{"formula": "zirconium(IV) telluride", "case": "two-dimensional crystal, -0.5% uniaxial strain along the shortest lattice vector", "xc": "GGA-PBE", "work function [eV]": 4.88}
{"formula": "NbSTe", "case": "two-dimensional crystal", "xc": "GGA-PBE", "remark": "doubtful", "work function [eV]": 4.96}
{"formula": "HfZrTi2Se8", "case": "sheet", "xc": "GGA-PBE", "remark": "doubtful", "work function [eV]": 5.24}
{"formula": "Ga2Se2Te", "case": "sheet", "xc": "LDA", "remark": "doubtful", "work function [eV]": 5.33}